Computed values

Within PBE0, LiBF4 in Pmn21 is found to have a calculated Eg (direct) of 12.09 eV, a mass density of 2.54 g/cm³ and an energy relative to competing phases of 33 meV/atom. When LiBF4 (orthorhombic) is measured, the density is 1.967 g/cm³.

Within DFT-HSE06, PbF4 in I4/mmm is found to have a calculated Eg (direct) of 4.27 eV.

Cs2S2 in Immm was studied in DFT-r2SCAN, where its calculated Eg (direct) equals 2.23 eV.

Within DFT-HSE06, NbSiCl8 in Immm is found to have a calculated Eg (direct) of 2.18 eV.